amorphous HfO2 bearing 6.7 OH groups per square nanometer, surface Hf atom (bonded to 6 O, and to Cl of the adsorbate; 3.3 Å below the adsorbate-free surface's top heavy atom; one of 2 alike) beside intact adsorbed ZrCl4, coverage 0.84 per nm²; HSE06 ΔSCF on r2SCAN+rVV10 geometries (remark: its lab check passed, but had no case like this; one small patch, and a learned potential made the glass; its calibration, in a metal, may not carry over; a bond of the surface opens; less sure for a transition metal in a compound); Hf 4f7/2 BE (vs. E_vac of the adsorbate-free surface, one-point calibration to experiment) 20.69 eV
OH-terminated α-cristobalite SiO2(101) bearing 4.9 single Si–OH groups per square nanometer, Hf atom (in C2H7HfO3; bonded to 3 O, and to 2 O of the surface) of the adsorbed product of the step O-Hf(OMe)3* + H2O → O-Hf(OH)(OMe)2* + MeOH (earlier: Hf(OMe)4 monomer binds at O-H and loses OMe as MeOH), coverage 0.61 per nm²; PBEsol ΔSCF on r2SCAN+rVV10 geometries (remark: its lab check passed, but had no case like this; its calibration, in a metal, may not carry over; the product may have lower forms; less sure for a transition metal in a compound); Hf 4f7/2 BE (vs. E_vac of the adsorbate-free surface, one-point calibration to experiment) 22.04 eV
pristine GaAs (110) facet, Hf atom (in Cl3Hf; bonded to 3 Cl, and to As of the surface) of the adsorbed product of the step HfCl4 → HfCl3* + Cl*, coverage 0.74 per nm²; r2SCAN ΔSCF on r2SCAN+rVV10 geometries (remark: its lab check passed, but had no case like this; its calibration, in a metal, may not carry over; the product may have lower forms; less sure, as electrons probably drifted into a level that the hole pulls down; less sure for a transition metal in a compound); Hf 4f7/2 BE (vs. E_vac of the adsorbate-free surface, one-point calibration to experiment) 22.13 eV